Simulation summary

formula & case & method & remark & result \\
\hline
Si(100)-(2×1):H with one H bonded to each Si of every dimer & band of the Si-H stretch of SiH bonded to three Si (one mode per cell) at the reacting site before the step Si-H* + AlMe3 → Si-AlMe2* + CH4, 1.2 nm² cell & GGA-PBEsol & - & mean bond length ⟨r⟩ of the stretching bonds 1.506 Å \\
low-cristobalite SiO$_{2}$(101) (single-silanol coverage: 4.9 nm⁻²) & band of the C-C stretch of CH bonded to two C and Hf (mixed with the rock of CH3 bonded to N; skeletal bend at Hf bonded to five C, two N and O; the lower in wavenumber of 2 such; one mode per cell) at the reacting site before the step O-Hf(C5H5)(NMe2)2* → O-HfH(C5H5)(NMe2)* + MeN=CH2 (earlier: HfCp(NMe2)3 binds at O-H and loses NMe2 as HNMe2), 1.6 nm² cell & r²SCAN+rVV10 & - & mean bond length ⟨r⟩ of the stretching bonds 1.416 Å; k$_{∥}$ (Cartesian, interatomic, along the bond) 29.0 eV/Å²; share of the assigned vibration in the band 47 % \\
H-passivated Si$_{0.5}$Ge$_{0.5}$(100)-2×1 surface with one H atom per dimer atom & band of the Ge-H stretch of GeH bonded to Ge and two Si (one mode per cell) at the reacting site after the step Si-H* + Hf(NMe2)4 → Si-Hf(NMe2)3* + HNMe2, 1.2 nm² cell & GGA-PBEsol & one random arrangement of the alloy; the product may have lower forms & mean bond length ⟨r⟩ of the stretching bonds 1.553 Å \\
hydroxylated MgO(111), with 13.1 bridging OH per nm² & band of the antisymmetric C-H stretch of CH3 bonded to Si (6 modes per cell) at the reacting site after the step O-H* + SiMe3(NMe2) → O-SiMe3* + HNMe2, 0.9 nm² cell & rev-vdW-DF2 & the product may have lower forms & mean bond length ⟨r⟩ of the stretching bonds 1.104 Å \\
hydroxylated α-Al$_{2}$O$_{3}$(0001) surface with 15.3 bridging OH groups per nm² & band of the O-H stretch of weakly hydrogen-bonded OH bonded to two Al (one mode per cell) at the reacting site before the step O-HfCl3* + H2O → O-HfCl2(OH)* + HCl (earlier: HfCl4 binds at O-H and loses Cl as HCl), 1.4 nm² cell & r²SCAN+rVV10 & - & mean bond length ⟨r⟩ of the stretching bonds 0.963 Å; k$_{∥}$ (Cartesian, interatomic, along the bond) 47.8 eV/Å²; H···Cl hydrogen-bond length 2.35 Å \\
β-Si$_{3}$N$_{4}$(0001) with NH$_{2}$ and NH coverages of 6.0 and 6.0 nm⁻² & band of the N-H stretch of hydrogen-bonded NH2 bonded to two Si (the higher in wavenumber of 2 such; one mode per cell) at the reacting site after the step N-H* + MoCl5 → N-MoCl4* + HCl, 1.5 nm² cell & GGA-PBEsol & the product may have lower forms & mean bond length ⟨r⟩ of the stretching bonds 1.052 Å \\
otherwise H-covered 4H-SiC(000-1) with bilayer steps & band of the Si-H stretch of SiH3 bonded to Si (the lower in wavenumber of 2 such; one mode per cell) at the reacting site after the step SiH4(g) → SiH3* + H* (at an atom of a step's edge and the lower terrace's nearest (bare Si and bare C); with very narrow terraces), 2.6 nm² cell & GGA-PBEsol & the product may have lower forms & mean bond length ⟨r⟩ of the stretching bonds 1.509 Å \\
Ge(100)-(2×1):H with one H bonded to each Ge of every dimer & band of the Ge-Si stretch of Si bonded to three C and Ge (mixed with the motion of the slab's own bonds; one mode per cell) at the reacting site after the step Ge-H* + SiMe3(NMe2) → Ge-SiMe3* + HNMe2, 1.3 nm² cell & rev-vdW-DF2 & the product may have lower forms & mean bond length ⟨r⟩ of the stretching bonds 2.419 Å \\
hydroxylated m-HfO$_{2}$($\bar{1}$11) with 2.3 terminal and 2.3 bridging OH groups per nm² & band of the symmetric C-H stretch of CH2 bonded to C and S (one mode per cell) at the reacting site after the step OH* + EtSH → SEt* + H2O, 1.3 nm² cell & GGA-PBEsol & the product may have lower forms & mean bond length ⟨r⟩ of the stretching bonds 1.103 Å \\
clean Ru(0001) & band of the symmetric Mo-O stretch of O bonded to Mo and Ru (one mode per cell) at the reacting site after the step MoO2Cl2 → MoO2Cl* + Cl*, 1.0 nm² cell & r²SCAN+rVV10 & the product may have lower forms & mean bond length ⟨r⟩ of the stretching bonds 1.778 Å; k$_{∥}$ (Cartesian, interatomic, along the bond) 28.6 eV/Å² \\
otherwise H-terminated Si$_{0.25}$Ge$_{0.75}$(001)-(2×1) & band of the Si-Si stretch of SiH3 bonded to Si (mixed with the motion of the slab's own bonds; 2 modes per cell) at the reacting site after the step Si2H6(g) → SiH3* + SiH3* (at the two atoms of one dimer (bare Si and bare Si)), 2.5 nm² cell & r²SCAN+rVV10 & the product may have lower forms & mean bond length ⟨r⟩ of the stretching bonds 2.332 Å; k$_{∥}$ (Cartesian, interatomic, along the bond) 9.2 eV/Å²; share of the assigned vibration in the band 69 % \\
hydroxylated wurtzite ZnO(0001) surface at a bridging OH coverage of 5.6 nm⁻² & band of the antisymmetric Mo-O stretch of O bonded to Mo and Zn (one mode per cell) at the reacting site after the step O-H* + MoO2Cl2 → O-MoO2Cl* + HCl, 1.1 nm² cell & rev-vdW-DF2 & the slab has an unscreened polarization field; the product may have lower forms & mean bond length ⟨r⟩ of the stretching bonds 1.794 Å \\